DFT results

cubic AuS (gold monosulfide) (space group Fm-3m) by HSE06+D3(BJ) (remark: doubtful: it includes the strain energy of another functional's geometry) -> total-energy difference E − E_P21/c 246.4 meV atom⁻¹